DFT results

| Crystal | Symmetry | System | Method | Result |
|---|---|---|---|---|
| AgCu3O2 | R-3m | P = 8 GPa | PBEsol | lowest optical phonon frequency at Γ (imaginary shown as negative) 67.01 cm⁻¹ |
| BaPdCdGa2 | P4/nmm | - | MACE-MPA-0 (machine-learned potential) | lowest optical phonon frequency at Γ (imaginary shown as negative) 47.38 cm⁻¹ |
| TiSiO4 | Cmmm | -2.25% biaxial strain parallel to (010) | rigid-ion Morse (force field) | lowest optical phonon frequency at Γ (imaginary shown as negative) 141.8 cm⁻¹ |
| Sc4AlGaN6 | C2/m | - | PBEsol | lowest optical phonon frequency at Γ (imaginary shown as negative) 77.87 cm⁻¹; average electronic part of the relative permittivity 9.448; zero-frequency electronic refractive index (directional average) 3.074 |
| ordered Ge0.75Si0.25 | P3m1 | +2.4% biaxial strain parallel to (0001) | rev-vdW-DF2 | lowest optical phonon frequency at Γ (imaginary shown as negative) 47.98 cm⁻¹ |
| anti-CdCl2-type Cs2O | - | -1.2% biaxial strain parallel to (0001) | r2SCAN | lowest optical phonon frequency at Γ (imaginary shown as negative) 50.44 cm⁻¹; average electronic part of the relative permittivity 4.092; zero-frequency electronic refractive index (directional average) 2.023 |
| MgTiO3 | R3m | - | PET-OMat-S (machine-learned potential) | lowest optical phonon frequency at Γ (imaginary shown as negative) -102.9 cm⁻¹ |
| ordered Nb0.25Ta0.75Si | Pmm2 | - | PET-OMat-S (machine-learned potential) | lowest optical phonon frequency at Γ (imaginary shown as negative) 62.06 cm⁻¹ |